Calculated properties

The C 1s core level of ScMn<sub>2</sub>C<sub>2</sub> (Fddd) (reference: graphite, in space group 194) was studied in DFT (r2SCAN), where its binding energy from the Fermi level equals 283.02 eV, its binding energy shift equals -1.38 eV, its initial state part of the shift equals -0.08 eV and its screening part of the shift equals -1.30 eV.
Within r2SCAN+rVV10, ScInTe<sub>3</sub> (Cmc2<sub>1</sub>) (at 300 K) is found to have a lattice thermal conductivity within one 100 nm grain (a) of 2.7 W/(m K), a lattice thermal conductivity within one 100 nm grain (b) of 0.35 W/(m K) and a lattice thermal conductivity within one 100 nm grain (c) of 1.7 W/(m K).
ordered Ga<sub>0.25</sub>Al<sub>0.75</sub>P (P-43m) was studied in DFT (r2SCAN), where its mean phonon frequency (Ga) equals 175 cm-1, its mean phonon frequency (Al) equals 313 cm-1 and its mean phonon frequency (P) equals 309 cm-1.
Within DFT (r2SCAN), ordered InAs<sub>0.25</sub>P<sub>0.75</sub> (Amm2) is found to have a band gap's slope at 300 K of -0.31 meV/K, a band gap's zero point shift of -59 meV, a band gap's shift at 300 K of -123 meV, a band gap's change from 0 to 300 K of -64 meV and a mean electronic permittivity of 10.30.
Ca3PCl3 (Pm-3m) (at 300 K) was studied in r2SCAN+rVV10, where its lattice thermal conductivity equals 4.6 W/(m K), its isotopically pure lattice thermal conductivity equals 4.7 W/(m K), its lattice thermal conductivity in 100 nm grains equals 3.2 W/(m K), its lattice thermal diffusivity equals 3.1 mm²/s, its isochoric heat capacity equals 1.50 MJ/(m³ K) and its heat capacity weighted anharmonic linewidth percent of frequency equals 2.2.
Electrons in La2AlN3 (C2/c) was studied in HSE06 + SOC, where its Seebeck coefficient at 600 K (doping 1e+18 per cm³) equals -627 μV/K, its Seebeck coefficient at 600 K (doping 1e+19 per cm³) equals -429 μV/K, its Seebeck coefficient at 600 K (doping 1e+20 per cm³) equals -238 μV/K and its Seebeck coefficient at 600 K (doping 1e+21 per cm³) equals -88 μV/K.
Within r2SCAN + SOC, conduction electrons in Sr<sub>3</sub>AlHO<sub>4</sub> (I4/mcm) is found to have a Seebeck coefficient at 600 K (doping 1e+18 per cm³) of -734 μV/K, a Seebeck coefficient at 600 K (doping 1e+19 per cm³) of -536 μV/K, a Seebeck coefficient at 600 K (doping 1e+20 per cm³) of -341 μV/K and a Seebeck coefficient at 600 K (doping 1e+21 per cm³) of -160 μV/K.
Conduction electrons in La<sub>2</sub>GeWO<sub>8</sub> (I-4) was studied in HSE06 + SOC, where its Seebeck coefficient at 300 K (doping 1e+18 per cm³) equals -660 μV/K, its Seebeck coefficient at 300 K (doping 1e+19 per cm³) equals -461 μV/K, its Seebeck coefficient at 300 K (doping 1e+20 per cm³) equals -263 μV/K and its Seebeck coefficient at 300 K (doping 1e+21 per cm³) equals -77 μV/K.
C2H8NNaO6P2 (P-1) was studied in r2SCAN and r2SCAN+rVV10, where its electronic permittivity equals 2.46, its ionic permittivity equals 2.01, its refractive index equals 1.57, its birefringence equals 0.047, its reflectance below the gap equals 0.049 and its electronic polarisability equals 14.5 Å³ per formula unit.
rhombohedral Ba4 Ce1 Mn3 O12 (R-3m, no. 166) (T/K = 600) was studied in r2SCAN+U, where its lattice thermal conductivity equals 1.7 W/(m K), its isotopically pure lattice thermal conductivity equals 1.7 W/(m K), its lattice thermal conductivity in 100 nm grains equals 1.5 W/(m K), its lattice thermal diffusivity equals 0.60 mm²/s, its isochoric heat capacity equals 2.77 MJ/(m³ K) and its heat capacity weighted anharmonic linewidth percent of frequency equals 4.3.
Within DFT (r2SCAN), barium hexafluorohafnate (BaHfF<sub>6</sub>) (Cmme) is found to have a volume of 15 Å³ per atom.
Within DFT (r2SCAN), Ca<sub>2</sub>BiSbO<sub>6</sub> (R3) (at 600 K) is found to have a frequency below which heat is carried in 100 nm grains (50%) of 57 cm-1 and a frequency below which heat is carried in 100 nm grains (90%) of 286 cm-1.